First-principles data

crystal  space group  theory  remark  result
HgWSe₂  P-6m2  HSE06+D3  with spin-orbit coupling  energy above the lowest-energy combination of other phases 53 meV/atom
CuCdZnAlTe₄  I-4  r2SCAN meta-GGA  -  energy above the lowest-energy combination of other phases 11 meV/atom; E_coh 2.87 eV/atom
ordered PbHf₀.₇₅Ti₀.₂₅O₃  Pc  r2SCAN meta-GGA  with spin-orbit coupling  energy above the lowest-energy combination of other phases 32 meV/atom
ordered CdSb₀.₇₅As₀.₂₅  P2₁  r2SCAN+rVV10  -  energy above the lowest-energy combination of other phases 7 meV/atom
Ca₂AgN  P2₁/m  r2SCAN meta-GGA  -  energy above the lowest-energy combination of other phases -4 meV/atom; total density of states (TDOS) at E_F 0.12 per eV per atom
Zr₆TeS₁₇  Pm  r2SCAN+rVV10  -  energy above the lowest-energy combination of other phases 53 meV/atom
Ga₂BiSb₂  P3m1  r2SCAN meta-GGA  -  energy above the lowest-energy combination of other phases 24 meV/atom
Tb4YN3  R-3m  r2SCAN meta-GGA  -  energy above the lowest-energy combination of other phases 32 meV/atom; total density of states (TDOS) at E_F 0.22 per eV per atom
Tl₂ZnTe₂  Ibam  r2SCAN meta-GGA  with spin-orbit coupling  energy above the lowest-energy combination of other phases 53 meV/atom
Cu₁₃Mg₆Co₃RhSb₃O₂₆  C2  r2SCAN+U  -  energy above the lowest-energy combination of other phases 24 meV/atom
Ge₅Si  Pbam  r2SCAN meta-GGA  -  energy above the lowest-energy combination of other phases 41 meV/atom
thallium indium diselenide (TlInSe₂)  R3m  HSE06+D3  -  energy above the lowest-energy combination of other phases 14 meV/atom
HgZn₂Sb₃  P2₁/c  r2SCAN meta-GGA  -  energy above the lowest-energy combination of other phases 57 meV/atom
TbInF₄  Cm  r2SCAN meta-GGA  -  energy above the lowest-energy combination of other phases 125 meV/atom
V₃N  P2₁  r2SCAN meta-GGA  -  energy above the lowest-energy combination of other phases 31 meV/atom; total density of states (TDOS) at E_F 0.54 per eV per atom
2H-tungsten telluride  -  HSE06 hybrid DFT  with spin-orbit coupling  energy above the lowest-energy combination of other phases 44 meV/atom